1. Si(111), with one F on each top Si atom, etch step (*Si)3Si• + HBr(g) → (*Si)3SiBr + H(g) (the dangling bond taking Br from HBr), 1.15 nm² cell: transition-state theory on HSE06-D3(BJ)//r2SCAN+rVV10 (remark: this method missed its lab check on barriers; semilocal DFT tends to lower or remove radicals' barriers) log10 of the rate in s⁻¹ at which a free site reacts over the barrier with the gas at 1 Torr, 25 °C -0.9, log10 of the rate in s⁻¹ at which a free site reacts over the barrier with the gas at 1 Torr, 250 °C 1.3, log10 of the rate in s⁻¹ at which a free site reacts over the barrier with the gas at 1 Torr, 600 °C 2.6, log10 of the kinetic constant in s⁻¹ for the adsorbed molecule passing over the barrier at 25 °C 3.5, log10 of the kinetic constant in s⁻¹ for the adsorbed molecule passing over the barrier at 250 °C 7.7, log10 of the kinetic constant in s⁻¹ for the adsorbed molecule passing over the barrier at 600 °C 10.0